First-principles data

## ordered In0.125Al0.875N (space group Cm), nitrogen-on-indium antisite (NIn)
r2SCAN with HSE06 band edges results
transition level ε(+1/+2) measured from the VBM: 1.22 eV
transition level ε(+1/+2) measured down from the CBM: 3.31 eV
transition level ε(0/+1) measured from the VBM: 2.43 eV
transition level ε(0/+1) measured down from the CBM: 2.10 eV
transition level ε(-1/0) measured from the VBM: 2.61 eV
transition level ε(-1/0) measured down from the CBM: 1.92 eV

## ZrSiO4 (space group I41/amd), La on Zr's site next to N on O's site
PBE0 results
remark: La_Zr–N_O(+5) may not be converged; La_Zr–N_O(+4) may not be converged; the host may rearrange around La_Zr–N_O(+4); the host may rearrange around La_Zr–N_O(+5)
transition level ε(+4/+5) measured from the VBM: 0.60 eV

## TlLiHPO3 (space group C2), fluorine replacing oxygen (FO), site 4c at 0.14 0.19 0.27
DFT-HSE06 results
transition level ε(-1/+1) measured from the VBM: 3.64 eV
transition level ε(-1/+1) measured down from the CBM: 1.50 eV

## ordered Hf0.5Zr0.5O2 (space group Pc), fluorine–tungsten defect pair (FO–WHf), an ordered alloy
DFT-r2SCAN results
remark: some electrons of F_O–W_Hf(-2) may be the host's own; some electrons of F_O–W_Hf(-5) may be the host's own; F_O–W_Hf(-5) may not be converged
transition level ε(-5/-2) measured from the VBM: 4.40 eV